r2SCAN+rVV10 gives Fm-3m Pd(111) on Fm-3m LaTe(100) a work of separation W_sep of 2.85 J/m², a shortest film–substrate distance of 2.65 Å and a contact potential difference Φ(Pd) − Φ(LaTe) of 2.56 eV.
r2SCAN+rVV10 gives a film of monoclinic BaO₂H₂ (001) on trigonal CaMg₂Sb₂ (0001), fit 2 a work of separation W_sep of 0.987 J/m², a shortest film–substrate distance of 2.01 Å and a dipole-induced potential shift at the interface of -2.47 eV.